formula & system & functional & remark & F 1s core ionization energy (relative to the vacuum level of the surface with no adsorbate, calibrated using one experimental peak) [eV] \\
\hline
hydroxylated monoclinic HfO2(-111), with 2.3 terminal OH and 2.3 bridging OH per nm² & F atom (bonded to Ta; accepting an H bond from O; one of 3 alike) of intact adsorbed TaF5, coverage 0.76 per nm² & HSE06 ΔSCF on r2SCAN+rVV10 geometries & its lab check passed, but had no case like this; partly dissociated, with a bond stretched by over 18%; a bond of the surface opens & 690.10 \\